Crystal; Space group; System; Functional; Remark; Result
Re; P6_3/mmc; self-supporting film (orientation (10-10), thickness 1.91 nm), 16 atomic layers, both faces Re-terminated and cut 0.80 Å above the next layer, 300 K, current along [1-210]; DFT (r2SCAN); not checked against measurements; "width-normalized ballistic conductance 25.1 G₀/nm; area-normalized ballistic conductance 1.02 ×10¹⁵ S/m²; area-normalized ballistic conductance relative to bulk 0.914; σ/σ_bulk (same constant τ) 0.730"
Ni; Fm-3m; self-supporting film (orientation (111), thickness 1.4 nm), 7 atomic layers, 300 K, current along [10-1]; RPBE on rescaled PBEsol geometries; not checked against measurements; "ballistic electrical conductance per unit width with a rigid -0.2 eV shift of the Fermi level 27.9 G₀/nm; ballistic electrical conductance per unit width with a rigid -0.1 eV shift of the Fermi level 27.8 G₀/nm; ballistic electrical conductance per unit width with a rigid +0.1 eV shift of the Fermi level 29.5 G₀/nm; ballistic electrical conductance per unit width with a rigid +0.2 eV shift of the Fermi level 27.1 G₀/nm"
Al3Ti; I4/mmm; free-standing 3.21 nm thick (001) film, D022 structure, 15 atomic layers, both faces Al-terminated, 300 K, current along [010]; DFT (r2SCAN); not checked against measurements; "width-normalized ballistic conductance 16.2 G₀/nm; area-normalized ballistic conductance 0.390 ×10¹⁵ S/m²; area-normalized ballistic conductance relative to bulk 0.708; σ/σ_bulk (same constant τ) 0.600"
Co; P6_3/mmc; self-supporting film (orientation (0001), thickness 0.79 nm), 4 atomic layers, with 9.6 H atoms/nm² adsorbed in an ordered layer on the top face, 300 K, current along [11-20]; r2SCAN on rescaled PBEsol geometries; not checked against measurements; "ballistic electrical conductance per unit width with a rigid -0.2 eV shift of the Fermi level 8.59 G₀/nm; ballistic electrical conductance per unit width with a rigid -0.1 eV shift of the Fermi level 8.01 G₀/nm; ballistic electrical conductance per unit width with a rigid +0.1 eV shift of the Fermi level 8.20 G₀/nm; ballistic electrical conductance per unit width with a rigid +0.2 eV shift of the Fermi level 9.66 G₀/nm"
Al-Sc compound Al2Sc; Fd-3m; self-supporting film (orientation (110), thickness 0.36 nm), 3 atomic layers, both faces Al-terminated, 300 K, current along [1-10]; DFT (r2SCAN); "not checked against measurements; magnetic here, unlike the bulk, perhaps spuriously"; "width-normalized ballistic conductance 2.82 G₀/nm; area-normalized ballistic conductance 0.612 ×10¹⁵ S/m²; area-normalized ballistic conductance relative to bulk 1.13; σ/σ_bulk (same constant τ) 1.24; G↑/(G↑ + G↓) in the ballistic limit (↑ = majority spin) 52 %"
tantalum phosphide TaP; I4_1md; self-supporting film (orientation (001), thickness 1.14 nm), 8 atomic layers, unlike faces with the top one Ta-terminated, with 9 F atoms/nm² adsorbed in an ordered layer on the top face, 300 K, current along the more conductive in-plane <100> axis; RPBE on rescaled r2SCAN geometries; not checked against measurements; "ballistic electrical conductance per unit width with a rigid -0.2 eV shift of the Fermi level 8.97 G₀/nm; ballistic electrical conductance per unit width with a rigid -0.1 eV shift of the Fermi level 7.86 G₀/nm; ballistic electrical conductance per unit width with a rigid +0.1 eV shift of the Fermi level 6.10 G₀/nm; ballistic electrical conductance per unit width with a rigid +0.2 eV shift of the Fermi level 4.03 G₀/nm"
Ru2Al3; I4/mmm; free-standing 1.86 nm thick (101) film, 31 atomic layers, both faces Al-terminated and cut 0.58 Å above the next Al layer, 300 K, current along [1-1-1]; PBEsol on rescaled r2SCAN geometries; not checked against measurements; "width-normalized ballistic conductance 6.50 G₀/nm; area-normalized ballistic conductance 0.271 ×10¹⁵ S/m²; area-normalized ballistic conductance relative to bulk 0.816; σ/σ_bulk (same constant τ) 0.541"
titanium silicide TiSi2; Fddd; self-supporting film (orientation (010), thickness 3.09 nm), with a the shortest axis and c the longest, 45 atomic layers, both faces Si-terminated and cut 0.72 Å above the next Ti layer, 300 K, current along [10-1]; RPBE on rescaled r2SCAN geometries; not checked against measurements; "ballistic electrical conductance per unit width with a rigid -0.2 eV shift of the Fermi level 20.1 G₀/nm; ballistic electrical conductance per unit width with a rigid -0.1 eV shift of the Fermi level 20.1 G₀/nm; ballistic electrical conductance per unit width with a rigid +0.1 eV shift of the Fermi level 17.6 G₀/nm; ballistic electrical conductance per unit width with a rigid +0.2 eV shift of the Fermi level 16.3 G₀/nm"
NbAs; I41md; free-standing 0.68 nm thick (112) film, 6 atomic layers, unlike faces with the top one Nb-terminated, with 3.2 N atoms/nm² adsorbed in an ordered layer on the top face, 300 K, current along [1-10]; DFT (r2SCAN); "not checked against measurements; magnetic here, unlike the bulk, perhaps spuriously; functionals differ widely on its moments; very sensitive to the Fermi level"; "width-normalized ballistic conductance 0.544 G₀/nm; area-normalized ballistic conductance 0.0620 ×10¹⁵ S/m²; area-normalized ballistic conductance relative to bulk 1.10; σ/σ_bulk (same constant τ) 0.284; G↑/(G↑ + G↓) in the ballistic limit (↑ = majority spin) 72 %"
Os2Al3; I4/mmm; free-standing 1.1 nm thick (110) film, 5 atomic layers, 300 K, current along [1-10]; DFT (r2SCAN); not checked against measurements; "ballistic electrical conductance per unit width with a rigid -0.2 eV shift of the Fermi level 7.87 G₀/nm; ballistic electrical conductance per unit width with a rigid -0.1 eV shift of the Fermi level 8.86 G₀/nm; ballistic electrical conductance per unit width with a rigid +0.1 eV shift of the Fermi level 6.86 G₀/nm; ballistic electrical conductance per unit width with a rigid +0.2 eV shift of the Fermi level 5.96 G₀/nm"
Ta2N; P-3m1; free-standing 1.47 nm thick (0001) film, 9 atomic layers, both faces Ta-terminated and cut 1.26 Å above the next N layer, 300 K, current along [1-100]; RPBE on rescaled r2SCAN geometries; not checked against measurements; "ballistic electrical conductance per unit width with a rigid -0.2 eV shift of the Fermi level 10.5 G₀/nm; ballistic electrical conductance per unit width with a rigid -0.1 eV shift of the Fermi level 9.57 G₀/nm; ballistic electrical conductance per unit width with a rigid +0.1 eV shift of the Fermi level 9.21 G₀/nm; ballistic electrical conductance per unit width with a rigid +0.2 eV shift of the Fermi level 11.0 G₀/nm"